Simulation summary

Q: What does DFT (r2SCAN) give for Pb$_3$GeS$_2$Se$_2$ (Cmmm, no. 65)?
A: The E$_{onset}$ (α = 10 μm⁻¹) is 1.488 eV, the spectral reflectance at 589 nm is 51.05 %, the real part of the complex refractive index at 589 nm is 5.398, the absorption index k at 589 nm is 1.783, the real part of the complex refractive index at 193 nm is 0.802 and the absorption index k at 193 nm is 1.614.

Task: estimate the r2SCAN+D3(BJ) result for MoSe$_2$ (molybdenum(IV) selenide) (P$\bar{6}$m2, no. 187) (at 1.5 GPa).
Answer: E$_{onset}$ (α = 10 μm⁻¹) 1.790 eV, spectral reflectance at 589 nm 41.41 %, real part of the complex refractive index at 589 nm 4.510, absorption index k at 589 nm 0.656, real part of the complex refractive index at 193 nm 1.504 and absorption index k at 193 nm 2.435
When MoSe2 (2H, P63/mmc) at ambient pressure is measured, the refractive index is 4.93 (at 590 nm, Kramers-Kronig reflectivity).

Task: estimate the r2SCAN+D4 result for ZnN6 (C2).
Answer: E$_{onset}$ (α = 10 μm⁻¹) 4.313 eV, spectral reflectance at 589 nm 11.47 %, real part of the complex refractive index at 589 nm 2.025, absorption index k at 589 nm 0.000, real part of the complex refractive index at 193 nm 1.450 and absorption index k at 193 nm 2.257

Task: estimate the DFT (r2SCAN) result for K$_2$H$_4$CoTe$_2$O$_{10}$ (P$\bar{1}$, no. 2).
Answer: E$_{onset}$ (α = 10 μm⁻¹) 1.181 eV, spectral reflectance at 589 nm 11.66 %, real part of the complex refractive index at 589 nm 1.368, absorption index k at 589 nm 0.766, real part of the complex refractive index at 193 nm 1.760 and absorption index k at 193 nm 0.297

Task: estimate the r2SCAN-L result for SrGe3Te4 (Pm) (on the lattice of BaGe3Te4).
Answer: E$_{onset}$ (α = 10 μm⁻¹) 1.317 eV, spectral reflectance at 589 nm 43.35 %, real part of the complex refractive index at 589 nm 4.046, absorption index k at 589 nm 1.763, real part of the complex refractive index at 193 nm 1.068 and absorption index k at 193 nm 1.739

Task: estimate the SCAN result for Ca$_2$MgSi$_2$Se$_7$ (P$\bar{4}$2$_1$m, no. 113).
Answer: E$_{onset}$ (α = 10 μm⁻¹) 3.551 eV, spectral reflectance at 589 nm 18.40 %, real part of the complex refractive index at 589 nm 2.502, absorption index k at 589 nm 0.000, real part of the complex refractive index at 193 nm 2.193 and absorption index k at 193 nm 1.723

Q: What does evGW0@PBEsol give for YSc3BN5 (Imm2)?
A: The E$_{onset}$ (α = 10 μm⁻¹) is 2.009 eV, the spectral reflectance at 589 nm is 31.46 %, the real part of the complex refractive index at 589 nm is 3.452, the absorption index k at 589 nm is 0.570, the real part of the complex refractive index at 193 nm is 2.242 and the absorption index k at 193 nm is 1.413.

Task: estimate the r2SCAN+rVV10 result for BiFeO$_3$ (bismuth iron oxide) (P4mm, no. 99).
Answer: E$_{onset}$ (α = 10 μm⁻¹) 2.435 eV, spectral reflectance at 589 nm 26.03 %, real part of the complex refractive index at 589 nm 3.082, absorption index k at 589 nm 0.068, real part of the complex refractive index at 193 nm 2.078 and absorption index k at 193 nm 1.653
Experimentally, BiFeO3 (R3c) has a refractive index of 3.22 (at 600 nm, 298 K, polycrystalline film, graded-index model, spectroscopic ellipsometry).

Q: What does PBE0 give for Ca$_3$MgS$_4$ (Cmmm, no. 65)?
A: The E$_{onset}$ (α = 10 μm⁻¹) is 5.285 eV, the spectral reflectance at 589 nm is 13.24 %, the real part of the complex refractive index at 589 nm is 2.144, the absorption index k at 589 nm is 0.000, the real part of the complex refractive index at 193 nm is 2.858 and the absorption index k at 193 nm is 1.230.

Task: estimate the GW (G0W0@HSE06) result for CdSe (I-43m) (on the lattice of HgSe).
Answer: E$_{onset}$ (α = 10 μm⁻¹) 3.103 eV, spectral reflectance at 589 nm 16.57 %, real part of the complex refractive index at 589 nm 2.373, absorption index k at 589 nm 0.001, real part of the complex refractive index at 193 nm 2.190 and absorption index k at 193 nm 1.708
Experiment gives unstrained CdSe (hexagonal, 6mm, P63mc) a refractive index of 2.54 (at 1150 nm, uniaxial).

Task: estimate the MVS result for Rb$_2$Na$_2$Au$_2$SbP (Pm, no. 6).
Answer: E$_{onset}$ (α = 10 μm⁻¹) 1.723 eV, spectral reflectance at 589 nm 27.48 %, real part of the complex refractive index at 589 nm 3.050, absorption index k at 589 nm 0.647, real part of the complex refractive index at 193 nm 1.093 and absorption index k at 193 nm 1.393

Task: estimate the DFT (r2SCAN) result for K2Au2TiSe4 (C222).
Answer: E$_{onset}$ (α = 10 μm⁻¹) 1.974 eV, spectral reflectance at 589 nm 31.45 %, real part of the complex refractive index at 589 nm 3.375, absorption index k at 589 nm 0.743, real part of the complex refractive index at 193 nm 2.055 and absorption index k at 193 nm 1.273

Q: What does DFT (r2SCAN) give for Lu$_2$ScAuO$_6$ (P$\bar{1}$, no. 2)?
A: The E$_{onset}$ (α = 10 μm⁻¹) is 2.895 eV, the spectral reflectance at 589 nm is 17.84 %, the real part of the complex refractive index at 589 nm is 2.463, the absorption index k at 589 nm is 0.000, the real part of the complex refractive index at 193 nm is 2.358 and the absorption index k at 193 nm is 1.109.

Task: estimate the DFT (r2SCAN) result for Na2SnH5F (I4mm).
Answer: E$_{onset}$ (α = 10 μm⁻¹) 4.440 eV, spectral reflectance at 589 nm 9.032 %, real part of the complex refractive index at 589 nm 1.859, absorption index k at 589 nm 0.016, real part of the complex refractive index at 193 nm 2.010 and absorption index k at 193 nm 0.885

Task: estimate the DFT (PBEsol) result for Ge$_2$SiN$_4$ (I$\bar{4}$2d, no. 122) (+1% uniaxial deformation along [001]).
Answer: E$_{onset}$ (α = 10 μm⁻¹) 4.287 eV, spectral reflectance at 589 nm 17.50 %, real part of the complex refractive index at 589 nm 2.438, absorption index k at 589 nm 0.000, real part of the complex refractive index at 193 nm 2.819 and absorption index k at 193 nm 1.090

Q: What does hybrid DFT (HSE06) give for AlBiO$_3$ (C2/m, no. 12) (-2% (001) biaxial strain)?
A: The E$_{onset}$ (α = 10 μm⁻¹) is 4.085 eV, the spectral reflectance at 589 nm is 15.17 %, the real part of the complex refractive index at 589 nm is 2.276, the absorption index k at 589 nm is 0.000, the real part of the complex refractive index at 193 nm is 2.479 and the absorption index k at 193 nm is 1.403.